With RPBE, we obtain for BaTiO3 (space group Pm-3m) (lattice fixed to that of PbTiO3) a me* of 0.60 mₑ. In the lab, BaTiO3 (P4mm) shows an electron mass of 6.5 m_e (n-type).
With PBE, we obtain for ZrGeO4 (space group I-4m2) a me* of 0.61 mₑ.
With PBE+D3(BJ), we obtain for WMoS3Se (space group Cm) (+1.5% isotropic strain within the (100) plane) a me* of 0.59 mₑ.
Calculations on ZnGaAlO4 (space group R3m) (+2.25% [11-20]/[1-100] shear strain) with LDA yield a me* of 0.28 mₑ.
With PBEsol, we obtain for Cd2MgS3 (space group P3m1) (+2.4% biaxial strain in the (0001) plane) a me* of 0.15 mₑ.
With LDA, we obtain for spinel Y2CdS4 (space group Fd-3m) (-1.5% isotropic strain within the (001) plane) a me* of 0.20 mₑ.
Calculations on SnSSe (space group Cm) (+2% biaxial strain in the (001) plane, other dimensions held) with LDA yield a me* of 0.38 mₑ.
Calculations on CuAuRe2O8 (space group I-4) with PBE+U yield a me* of 0.95 mₑ.
Calculations on YBiAl2O6 (space group I-42m) with PBEsol yield a me* of 0.29 mₑ.
Calculations on Hf2ZrGeO8 (space group Pmm2) with PBE yield a me* of 0.35 mₑ.
Calculations on K5Sr2Bi3 (space group I4/mmm) with r2SCAN+rVV10 yield a me* of 0.12 mₑ.
With GFN1-xTB (tight binding), we obtain for ordered Sn0.2Si0.8C (space group R3m) (+0.75% isotropic strain within the (10-10) plane) (remark: doubtful) a me* of 0.66 mₑ.
Calculations on In2GaAl2P5 (space group Cm) (-3% isotropic strain within the (001) plane) with AM05 yield a me* of 0.35 mₑ.
Calculations on ordered SnS1.75Se0.25 (space group R3m) (+2.4% isotropic strain within the (0001) plane) with PW91 yield a me* of 0.36 mₑ.
Calculations on Sn3CdO4 (space group Cm) with LDA yield a me* of 0.38 mₑ.
Calculations on ZrSiO4 (space group P2) with PBE yield a me* of 1.91 mₑ.
Calculations on ordered AlAs0.75Sb0.25 (space group R3m) (at 2 GPa) with r²SCAN yield a me* of 0.32 mₑ.
With PBEsol, we obtain for AlBN2 (space group P3m1) a me* of 0.49 mₑ.
With rVV10, we obtain for ordered Mo0.5W0.5Te2 (space group C2/m) (ε_[010] = -1%, uniaxial) (remark: doubtful) a me* of 0.51 mₑ.
Calculations on InGaAlP3 (space group Cm) (at 2 GPa) with PBEsol+D3(BJ) (remark: doubtful) yield a me* of 0.33 mₑ.
With rev-vdW-DF2, we obtain for NaBiNH (space group R3m) a me* of 0.60 mₑ.
Calculations on GaBPAs (space group R3m) with SCAN yield a me* of 0.31 mₑ.
With r²SCAN, we obtain for MgCo2O4 (space group Pmmn) (-1.2% isotropic strain within the (100) plane) a me* of 1.17 mₑ.
With GFN1-xTB (tight binding), we obtain for Ge3Si11 (space group Imm2) (ε_[100] = -1.5%, uniaxial) (remark: doubtful: the gap is so narrow that the bands may be inverted) a me* of 0.49 mₑ.